First-principles data

DFT-LDA gives AuCuSn$_8$(010) (C222) (18.3 Å thick film) a calculated bandgap of 0.00 eV.
GGA-PBEsol predicts that Cd$_3$ZnTeSe$_3$ (Amm2) has a calculated bandgap of 0.52 eV.
PBE+D3(BJ) predicts that In$_2$GaAlSe$_6$ (Cm) has a calculated bandgap of 0.92 eV.
As measured, bulk SnSe2 (trigonal, P-3m1) has a band gap of 0.97 eV (indirect). HSE06@PBE predicts that an ultrathin sheet of 1T-SnSe$_2$ (P$\bar{3}$m1) (2-layer slab) has a calculated bandgap of 1.25 eV.
HSE gives Ga$_2$AlSbAs$_2$ (P3m1) a calculated bandgap of 0.63 eV.
GGA-PBE predicts that Ta$_2$Sn$_2$S$_6$TeSe (P3m1) has a calculated bandgap of 0.00 eV.
HSE06@PBE predicts that a slab cut parallel to the (010) plane of Si$_2$N$_2$O (around 8 angstroms thick, outermost nitrogen swapped out for antimony) has a calculated bandgap of 2.18 eV.
When bulk Zr (ω, P6/mmm) is measured, the band gap is 0 eV (a metal, no gap). r²SCAN gives the (0001) surface of omega-Zr (P6/mmm) (8.4 Å film) a calculated bandgap of 0.00 eV.